Computed values

* Mg2PtO4 [Pbam]: MACE-MPA-0 (machine-learned potential) formation energy -1.9 eV per atom
* Fe$_2$SrSiP [I4mm, #107]: MACE-MPA-0 (machine-learned potential) polycrystalline shear modulus in the Voigt-Reuss-Hill approximation 58.48 GPa, Hill-averaged Young's modulus 143.6 GPa, C$_{11}$ 199.0 GPa, C$_{12}$ 47.93 GPa, C$_{13}$ 63.20 GPa, C$_{33}$ 91.82 GPa